Computed values

clean monoclinic HfO₂(001) slab, surface Hf atom (bonded to 5 O, and to Cl of the adsorbate; 0.6 Å below the adsorbate-free surface's top heavy atom) beside intact adsorbed HfCl4, areal coverage of 0.95 per square nanometer by PBEsol ΔSCF on r2SCAN+rVV10 geometries (remark: its lab check passed, but had no case like this; the surface is metastable, as it has a lower form; partly dissociated, with a bond stretched by over 18%; a bond of the surface opens; less sure for a transition metal in a compound) -> Hf 4f7/2 CLS relative to the substrate component 0.21 eV